TiS3(10-1)/SrTiO3(110) by r²SCAN+rVV10 → work of separation 0.601 J/m², shortest distance across 2.09 Å, interface dipole 0.286 eV
BeS(110)/CuAlTe2(110) by r²SCAN+rVV10 → work of separation 0.145 J/m², shortest distance across 2.42 Å, interface dipole -0.00303 eV
Pd2B(101)/Bi2Te3(0001) by r²SCAN+rVV10 (remark: this method failed a lab check: work of separation) → work of separation 0.867 J/m²
Zn(0001)/wolframite-type MgWO4(010) interface by r²SCAN+rVV10 (remark: this method failed a lab check: a work of adhesion's change between two substrates) → work of separation 0.430 J/m², work of adhesion (at most twice the metal's surface energy) 0.425 J/m², contact angle 105 degrees